DFT results

crystal & space group & system & functional & phonon frequency below which 50% of the heat is carried for a grain size of 100 nm [cm-1] & phonon frequency below which 90% of the heat is carried for a grain size of 100 nm [cm-1] \\
\hline
AgScP₂O₇ & C2, No. 5 & T = 600 K & r²SCAN & 123 & 522 \\
Ca₂MnZrO₆ & P2₁/c, No. 14 & T = 300 K & r2SCAN+U & 99 & 310 \\
Nd₃TaO₇ & C222₁, No. 20 & T = 300 K & r²SCAN & 66 & 206 \\
Mn₂CrVSe₆ & R3, No. 146 & T = 600 K & r²SCAN & 58 & 125 \\
CaLaCoNbO₆ & Pc, No. 7 & T = 300 K & r2SCAN+U & 61 & 244 \\
MnV3S8 & P63mc & at 600 K & r²SCAN & 54 & 103 \\
CuU₃O₁₀ & P1̄, No. 2 & T = 300 K & r²SCAN & 57 & 295 \\
Janus SnSeS & P3m1 & at 600 K & r2SCAN+rVV10 & 62 & 118 \\